First-principles data

compound	space group	functional	magnetocrystalline anisotropy constant [MJ/m³]	E_MCA [meV per magnetic atom]	magnetic polarization J (spin only) [T]
magnesium vanadium phosphide MgV6P4	P-6m2, #187	r2SCAN + SOC	0.081	0.013	0.13